{"compound": "Ge(100)-(2×1), with one OH and one H on each dimer, and every OH on the same side of the row", "system": "band of the antisymmetric Hf-Cl stretch of Cl bonded to Hf (one mode per cell) at the reacting site after the step O-H* + HfCl4 → O-HfCl3* + HCl, 1.3 nm² cell", "method": "DFT (PBEsol)", "remark": "not checked against measurements; the product may have lower forms; rough, from few k-points", "total in-plane IR intensity per cell (both components added) [km/mol]": 110}
{"compound": "corundum (aluminium oxide)", "system": "complex formed by interstitial H and a Zn-on-Al substitution (H_{i}–Zn_{Al}), charge +1, spin 1/2, about C1 symmetry, nucleus: H with 1 O at 0.99 Å, part of the defect, 2.52 Å from the atom with the most spin", "method": "HSE06 hybrid DFT", "weakest principal component of the ¹H hyperfine interaction [MHz]": -2.61, "¹H principal hyperfine coupling constant (intermediate in magnitude) [MHz]": -3.13, "¹H HFC A_zz (principal value of largest magnitude) [MHz]": 7.06}
{"compound": "alpha-gallium(III) nitride", "system": "complex formed by a Si-on-Ga substitution and a Li-on-Ga substitution (SiGa–LiGa), ground-state configuration in each charge state", "method": "HSE06 hybrid DFT", "remark": "not checked against measurements", "relaxation volume in charge state 0 [Å^3]": -3.1, "formation energy sensitivity to equibiaxial tensile strain in the (001) plane for the defect with charge 0, ∂E_form/∂ε [meV/%]": 38, "strain derivative of the defect formation energy for uniaxial stress along [100] (tensile strain positive), charge state 0, minimum over defect orientations [meV/%]": 11, "maximum ∂E_form/∂ε over orientations, uniaxial tension along [100] with lateral relaxation, charge state 0 [meV/%]": 14}
{"compound": "zinc blende cadmium(II) telluride", "space_group": "#216", "system": "interstitial H (H_{i}), spin magnetic moments of 1 and 0 μB in charge states 0 and -1, respectively", "method": "HSE06 hybrid DFT", "remark": "one charge is never the lowest (negative U); one vibration describes it poorly; such values missed their lab check", "mean number of phonons emitted (Huang–Rhys factor) on relaxing in charge state 0 from the charge -1 geometry": 60, "accepting-mode phonon energy ħΩ for charge state 0, along the 0/-1 configuration coordinate [meV]": 12, "accepting-mode phonon energy ħΩ for charge state -1, along the 0/-1 configuration coordinate [meV]": 15, "PL FWHM (0 K, hole capture, initial charge -1) [eV]": 0.09}
{"compound": "AlTi2N", "space_group": "#194", "system": "one O atom captured by the Ti monovacancy", "method": "r²SCAN+rVV10 on rescaled r²SCAN geometries", "remark": "not checked against measurements", "log10 of the vacancy concentration per host atom required to trap 50% of the O at 100 °C": -2.8, "log10 of the vacancy concentration per host atom required to trap 50% of the O at 400 °C": -1.8, "log10 of the vacancy concentration per host atom required to trap 50% of the O at 800 °C": -1.3}
{"compound": "niobium mononitride", "space_group": "#187", "system": "Hf-on-Nb substitution (HfNb), element-rich limits at μ_i = μ_i(pure element) or where a vacancy formation energy reaches zero, other compounds neglected", "method": "optB86b-vdW on r²SCAN geometries", "remark": "not checked against measurements", "defect formation energy of dissolved Hf, Nb-rich chemical potentials, bulk Hf reference [eV]": -0.39, "defect formation energy of dissolved Hf, N-rich chemical potentials, bulk Hf reference [eV]": -3.06}
{"compound": "α-cristobalite SiO2(101) with a single-silanol density of 4.9 nm⁻²", "system": "reaction O-Pd(acac)* + HCOOH → O-Pd(O2CH)* + Hacac (co-reactant's ligand exchange; following O-H* + Pd(acac)2 → O-Pd(acac)* + Hacac; the grafted Pd is bonded to one O and one OH of the surface), simulation box cross-sectional area: 1.63 nm2", "method": "rev-vdW-DF2//r²SCAN+rVV10", "remark": "r2SCAN+rVV10 missed its lab check on barriers", "forward barrier from the adsorbed state [eV]": 1.27, "relative energy of the TS (separated reactants = 0) [eV]": 0.45, "ΔE‡_rev (adsorbed products → TS) [eV]": 0.00}
{"compound": "4H-carborundum", "space_group": "#186", "system": "Pt-on-Si substitution (PtSi), 4H polytype, charge -1, spin 3/2, on the hexagonal site of Si, about C3v symmetry, nucleus: Pt with 4 C at 2.07 to 2.09 Å, part of the defect and with the most spin", "method": "DD-PBE0 on HSE06 geometries", "N↑ − N↓ in the atom's Voronoi cell [electrons]": 1.019}
{"compound": "β-trisilicon tetranitride", "system": "Pd-on-Si substitution (PdSi), charge 0, spin 1, about C1 symmetry, nucleus: N with 2 Si at 1.72 to 1.73 Å and 1 Pd at 1.98 Å, 1.98 Å from the atom with the most spin", "method": "DD-PBE0 on HSE06 geometries", "remark": "the ground state is unsure", "¹⁴N isotropic hyperfine coupling constant [MHz]": 7.14, "dipolar hyperfine coupling T of ¹⁴N (A∥ = A_iso + 2T) [MHz]": 3.32, "N↑ − N↓ in the atom's Voronoi cell [electrons]": 0.134}
{"compound": "monoclinic HfO2", "space_group": "P21/c", "system": "Lu on Hf's site next to a vacancy of O, charge 0, spin 1/2, on the O site with 3 Hf at a mean 2.08 Å, about C1 symmetry, nucleus: Hf with 6 O at 2.03 to 2.22 Å, with the most spin", "method": "r²SCAN on HSE06 geometries", "remark": "hardly checked against measurements for such a metal; the orbital term is left out, and may be large; the isotropic part lacks core polarization", "isotropic hyperfine coupling constant of ¹⁷⁷Hf [MHz]": 176, "dipolar ¹⁷⁷Hf hyperfine coupling constant T (A∥ = a_iso + 2T) [MHz]": 13.3}
{"compound": "HCHO on η2-CuAl(001), Al/Cu termination, axes chosen so that b < c < a", "method": "detailed balance with unit sticking on RPBE//rev-vdW-DF2", "remark": "the same calculation in rev-vdW-DF2 missed its lab check on binding energies", "log10(k_d/s⁻¹) for desorption at 200 °C": 0.8, "log10(k_d/s⁻¹) for desorption at 300 °C": 3.6, "log10(k_d/s⁻¹) for desorption at 400 °C": 5.5}
{"compound": "bond scission in SiCl4* yielding SiCl3* + Cl* on Si-terminated TaSi2(10-12) after adsorption of an additional 11.8 Si atoms nm⁻²", "system": "slab area 1.53 × 10⁻¹⁴ cm² per cell", "method": "harmonic transition-state theory on RPBE//rev-vdW-DF2", "remark": "DFT didn't follow the whole path; may be too fast, as any rise to the separated fragments isn't counted; the reactant is unbound in this method, so this means little", "log10 of the forward rate constant in s⁻¹ at 200 °C": 5.1, "log10 of the forward rate constant in s⁻¹ at 300 °C": 6.4, "log10 of the forward rate constant in s⁻¹ at 400 °C": 7.2}
{"compound": "a shorted capacitor of polar (Pca21) ZrO2 (001) between Ti-ended TiN(111) electrodes", "system": "8 cation planes thick, rock-salt TiN strained to fit the film, abrupt single-domain model, polarization counted from cubic fluorite, with 1/2 O removed and 1/2 F added for each outermost cation at its top interface, at the bottom electrode", "method": "r²SCAN+rVV10", "remark": "this method missed its lab check; a band edge is near the Fermi level in r2SCAN+rVV10, so carriers may spill into the film; electrons in the film probably pin an interface's barrier; includes any change in the interface's bonding", "n-type Schottky barrier for P away from the electrode relative to P toward it [eV]": 0.63}
{"compound": "amorphous indium gallium oxide with an atomic In:Ga ratio of 1:2", "system": "In atom (with a share of the trapped electrons; neighbours O at 2.13, 2.18, 2.23, 2.25 and 2.55 Å; nearest metal In at 2.86 Å; 4.11 Å from the defect) at an O vacancy holding one H (charge -1; as H on metal; the missing O was bonded to 3 Ga; nearest metals Ga at 1.9 Å, Ga at 2.1 Å, Ga at 2.4 Å, Ga at 2.7 Å and Ga at 3.4 Å)", "method": "r²SCAN ΔSCF", "remark": "not checked against measurements; a learned potential made the glass; it may ionize in a larger cell; metals trap two of the electrons, and in HSE06 such forms are almost never as stable as charge +1; without the cell's charged background, about 0.2 eV higher per unit of positive charge", "ΔBE(In 3d) relative to the In mean in the defect-free film [eV]": -0.66}
{"compound": "GaF3(01-12) with one added GaF3 unit", "system": "ligand transfer F* + AlCl(CH3)2 → CH3* + AlFCl(CH3), which hands CH3 to the added Ga atom (originally bonded to 6 F), 2.01 nm² cell", "method": "r²SCAN+rVV10", "r(C-Ga) at the TS, bond formed [Å]": 2.87, "r(Al-F) at the TS, bond formed [Å]": 1.90, "Al-C separation at the saddle point (bond broken in the reaction) [Å]": 1.99, "F-Ga separation at the saddle point (bond broken in the reaction) [Å]": 1.80, "lower bound on the magnitude of the transition-state imaginary frequency [cm⁻¹]": 107}
{"compound": "decomposition of adsorbed (CH3)2NNH2 to adsorbed N(CH3)2 and adsorbed NH2 on Rh(111) with 6.0 preadsorbed Cl atoms per nm²", "system": "slab area 1.01 × 10⁻¹⁴ cm² per cell", "method": "harmonic transition-state theory on rev-vdW-DF2", "remark": "this method missed its lab check on clean surfaces' barriers; the layer rearranges into a higher form than its reference, and a lower one may exist; may be too fast, as any rise to the separated fragments isn't counted", "log10 of the forward rate constant in s⁻¹ at 200 °C": 6.9, "log10 of the forward rate constant in s⁻¹ at 300 °C": 8.2, "log10 of the forward rate constant in s⁻¹ at 400 °C": 9.1}
{"compound": "the gas-phase protolysis BCl3 + PH3 → BCl2PH2 + HCl", "method": "transition-state theory with Eckart tunneling on PBE0-D3(BJ)//ωB97X-D3(BJ)", "remark": "the same calculation in ωB97M-V missed its lab check on rates", "log10(k_∞/cm³ molecule⁻¹ s⁻¹) at 100 °C": -28.0, "log10(k_∞/cm³ molecule⁻¹ s⁻¹) at 200 °C": -24.8, "log10(k_∞/cm³ molecule⁻¹ s⁻¹) at 300 °C": -22.6, "log10(k_∞/cm³ molecule⁻¹ s⁻¹) at 400 °C": -21.0}
{"compound": "polar orthorhombic (Pca21) ZrO2 with Nd on 6.25% of the cation sites and compensating vacancies on 1.56% of the O sites", "system": "clamped to the polar phase's (001) plane at +2% biaxial strain, in its own lowest orientation, one quasi-random Zr30Nd2O63 cell", "method": "HSE06 on r²SCAN+rVV10 geometries", "remark": "not checked against measurements; 4f levels left out", "highest occupied electronic level measured from that of the polar Pca2_1 film, with energies lined up at the anions [eV]": -0.02, "CBO with respect to the polar Pca21 film, aligned at the anions [eV]": 0.06}
{"compound": "amorphous Ga2O3", "system": "O atom (bonded to 3 Ga; 2.96 Å from the defect) at interstitial H (charge -1; as a hydroxyl; nearest metals Ga at 2.3 Å, Ga at 2.5 Å, Ga at 2.7 Å, Ga at 2.8 Å and Ga at 3.0 Å)", "method": "HSE06 on r²SCAN geometries", "remark": "such values missed their lab check; a learned potential made the glass; metals trap two of the electrons; includes a lasting rearrangement of the glass", "¹⁷O QCC (C_Q) [MHz]": 5.73}
{"compound": "La2O3 in non-crystalline form", "system": "reaction La-O + HCl → La-Cl + H-O of one molecule with one La-O bond, for one 2.33 Å La–O bond chosen for its low-energy transition state, attacked La coordinated by 5 O, leaving O by 3 La, La–O–La angles 104° and 141° to that bond", "method": "rev-vdW-DF2 on r²SCAN+rVV10 geometries", "remark": "the same calculation in r2SCAN+rVV10 missed its lab check on reaction energies; a learned potential made the glass; other bonds change too; the search is unsure in glasses with a metal; the molecule falls apart with no barrier; the attacked bond doesn't fully break", "ΔE_rxn (vs. free molecule + empty glass, negative = favourable) [eV]": -2.57}
{"compound": "reaction AlCpCl* → Al(Cp)* + Cl* on Al/Cu-terminated θ-CuAl2(101)", "method": "harmonic transition-state theory on r²SCAN+rVV10//rev-vdW-DF2", "remark": "the same calculation in rev-vdW-DF2 missed its lab check on barriers", "log10 of the forward rate constant in s⁻¹ at 200 °C": 12.7, "log10 of the forward rate constant in s⁻¹ at 300 °C": 12.6, "log10 of the forward rate constant in s⁻¹ at 400 °C": 12.6, "log10(k_rev/s⁻¹) at 300 °C, per site at unit coverages": 11.2}
{"compound": "reaction RuCp2* → Ru(cyclo[CCHCHCHCH])(Cp)* + H* on Ru(10-15) precovered with 8.9 NH per nm²", "system": "slab area 1.69 × 10⁻¹⁴ cm² per cell", "method": "optB88-vdW//rev-vdW-DF2", "remark": "the same calculation in rev-vdW-DF2 missed its lab check on clean surfaces' barriers", "reaction barrier measured from the adsorbed reactant [eV]": 0.75}
{"compound": "polar o-HfO2 with 12.5% of the cations replaced by La, placed by filling adjacent cation planes normal to its b axis in turn, and 3.12% of the O sites vacant for compensation", "system": "polarization flipped uniformly in a stress-free Hf28La4O62 cell, Pbcm route with oxygen moving to the other side of the cation planes", "method": "DFT (PBEsol)", "remark": "the same calculation in r2SCAN+rVV10 missed its lab check; includes an atom's hop to another site; real films switch at far lower fields", "ideal coercive field from the steepest point of the switching energy profile, forward [MV/cm]": 20.7, "E_c (intrinsic, max. path slope, backward) [MV/cm]": 16.0}
{"compound": "gaseous AlCl(SMe)", "system": "name: chloro(methanethiolato)aluminium", "method": "binary-encounter-Bethe (BEB) theory on G0W0 levels//ωB97X-D3(BJ)", "remark": "not checked against measurements", "position of the maximum in the electron ionisation cross-section [eV]": 62}
{"compound": "F/Si(111), coverage 5.2 F nm⁻², adsorbed on the clean 2×2 adatom/rest-atom reconstruction", "system": "periodic surface cell, 1.53 nm² in area", "method": "r²SCAN+rVV10", "remark": "a rebuilt layer, which a real surface needn't reach", "Q_Bader (mean, before modification) of surface Si that ends up bonded to 1 added F [e]": 0.12, "mean net atomic charge (Bader) after modification, surface Si with 1 added F neighbours [e]": 0.90, "initial mean bond distance to back-bonded Si neighbors, intact bonds, for surface Si that takes up 1 added F [Å]": 2.406, "average backbond length to Si after the modification for surface Si bound to 1 of the added F (intact backbonds only) [Å]": 2.413}
{"compound": "h-BN", "space_group": "P63/mmc", "system": "C on B's site next to a vacancy of N, at the measured lattice, charge +1, spin 1/2, about C2v symmetry", "method": "r²SCAN on HSE06 geometries", "net unpaired spin on all boron atoms combined [electrons]": 0.36, "net unpaired spin on all carbon atoms combined [electrons]": 0.58, "net unpaired spin on all nitrogen atoms combined [electrons]": 0.06}
{"compound": "wurtzite aluminium nitride", "system": "complex formed by an O-on-N substitution and a B-on-Al substitution (ON–BAl), -1 charge state, slightly distorted from Cs to C1 symmetry", "method": "HSE06 at r²SCAN's lattice", "average distance between the defect B atom and 3 neighboring N atoms [Å]": 1.666, "average distance between the defect O atom and 3 neighboring Al atoms [Å]": 1.823}
{"compound": "Sn grain-boundary diffusion in fcc Ir along the Σ5 (210)[001] symmetric tilt boundary", "method": "DFT (PBEsol)", "remark": "the same calculation in r2SCAN missed its lab check", "solute segregation energy from the preferred site in bulk iridium (negative for binding) [eV]": -1.10}
{"compound": "tantalum diboride", "space_group": "#191", "system": "interstitial Cd diffusion", "method": "r2SCAN meta-GGA", "remark": "not checked against measurements; the ideal crystal is unstable in this method", "in-plane migration barrier, (001) plane [eV]": 2.75, "E_m (3D), upper bound [eV]": 4.86, "highest saddle-point energy along the Cd diffusion path relative to bulk Cd [eV]": 14.17, "energy of the true interstitial relative to the lowest-energy configuration, in which it occupies a host site [eV]": 2.36, "migration barrier for purely interstitial diffusion, without occupying a host lattice site [eV]": 2.55}
{"compound": "R3m InGaZnO4 with 11.1% of the Ga atoms replaced by Mn (1.4×10²¹ cm⁻³)", "system": "Ga/Zn layer-ordered crystal, charge-neutral dopants repeated periodically, cell at the pristine-host r2SCAN lattice, dopant site symmetry m (Cs)", "method": "r2SCAN meta-GGA", "remark": "not checked against measurements; the cell's shape limits the site symmetry", "average distance from Mn to its nearest neighbors [Å]": 1.944, "shortest bond length around Mn [Å]": 1.907, "max. Mn NN distance [Å]": 1.966, "displacement Δr of Mn relative to the host lattice site [Å]": 0.00, "mean radius R_1 of the replaced atom's first coordination shell in the dopant-free host [Å]": 1.932}
{"compound": "amorphous indium zinc oxide with an atomic In:Zn ratio of 2:1", "system": "mean spectrum of 8 random O atoms, undefected host, quenched structure no. 5, broadening width 1 eV, energies corrected to reproduce the experimental peak in ZnO", "method": "r²SCAN with half a core hole", "remark": "not checked against measurements; a learned potential made the glass", "σ_peak (O K-edge absorption, 1st of 2 peaks) [Mb]": 0.91, "σ_abs at O K-edge peak 2 of 2 [Mb]": 0.87}
{"compound": "rutile germanium oxide", "system": "Y-on-Ge substitution (YGe), charge +1, spin 1, about C2v symmetry, nucleus: Y with 8 O at 2.04 to 2.85 Å, part of the defect, 2.32 Å from the atom with the most spin", "method": "HSE06 hybrid DFT", "remark": "the isotropic part lacks core polarization", "smallest-magnitude principal value of the ⁸⁹Y hyperfine tensor [MHz]": 4.20, "⁸⁹Y hyperfine A-tensor eigenvalue of second-largest magnitude [MHz]": 4.35, "largest-magnitude principal component of A(⁸⁹Y) [MHz]": 4.39}